{"formula": "sodium silver chloride (NaAgCl6)", "sg": "R-3", "xc": "PBEsol", "remark": "without LO-TO splitting", "highest-frequency Γ mode without LO–TO splitting [cm⁻¹]": 312}
{"formula": "Y2Rh3Cu intermetallic", "sg": "R-3m", "xc": "MACE-MPA-0 (machine-learned potential)", "remark": "without LO-TO splitting", "highest-frequency Γ mode without LO–TO splitting [cm⁻¹]": 244}
{"formula": "B1 hafnium nitride", "case": "[110], [001] shear strain component = +1.8%", "xc": "HSE06", "remark": "without LO-TO splitting", "highest-frequency Γ mode without LO–TO splitting [cm⁻¹]": 510}
{"formula": "Pt5Ag3 intermetallic", "sg": "R-3m", "xc": "EAM (force field)", "remark": "without LO-TO splitting", "highest-frequency Γ mode without LO–TO splitting [cm⁻¹]": 229}
{"formula": "SnGe4Si", "sg": "Imm2", "xc": "LDA", "remark": "without LO-TO splitting", "highest-frequency Γ mode without LO–TO splitting [cm⁻¹]": 380}
{"formula": "BaIn2O2", "sg": "I41/amd", "case": "on the lattice of BaAu2O2", "xc": "HSE06", "remark": "without LO-TO splitting", "highest-frequency Γ mode without LO–TO splitting [cm⁻¹]": 472}
{"formula": "epsilon-Ag3Sn", "case": "-0.75% uniaxial deformation along [010]", "xc": "r2SCAN", "remark": "without LO-TO splitting", "highest-frequency Γ mode without LO–TO splitting [cm⁻¹]": 152}
{"formula": "ScPtRhIn intermetallic", "sg": "F-43m", "xc": "HSE12", "remark": "without LO-TO splitting", "highest-frequency Γ mode without LO–TO splitting [cm⁻¹]": 235}
{"formula": "cadmium metastannate", "sg": "P21/m", "xc": "PBEsol", "remark": "without LO-TO splitting", "highest-frequency Γ mode without LO–TO splitting [cm⁻¹]": 652}
{"formula": "cadmium zinc selenide (CdZn2Se3)", "sg": "P3m1", "case": "P = 1.5 GPa", "xc": "r2SCAN", "remark": "without LO-TO splitting", "highest-frequency Γ mode without LO–TO splitting [cm⁻¹]": 236}
{"formula": "calcium zirconate", "sg": "R3c", "xc": "PET-OMAD-S (machine-learned potential)", "remark": "without LO-TO splitting", "highest-frequency Γ mode without LO–TO splitting [cm⁻¹]": 747}
{"formula": "yttrium rhodium selenide (YRhSe)", "sg": "F-43m", "xc": "SevenNet-0 (machine-learned potential)", "remark": "without LO-TO splitting", "highest-frequency Γ mode without LO–TO splitting [cm⁻¹]": 163}